Within DFT (PBEsol), ZnMnP [P4/nmm, #129] (remark: doubtful: it relaxed to a cell whose proportions differ from the given one's by over 8%) is found to have a magnetic moment of 0.20 μB per atom.
Within hybrid DFT (HSE06), Sr₆S₅Te [C2/m, #12] (on the lattice of Ba6S5Te) (remark: without LO-TO splitting) is found to have a maximum zone-center phonon frequency (no LO-TO splitting) of 195 cm-1.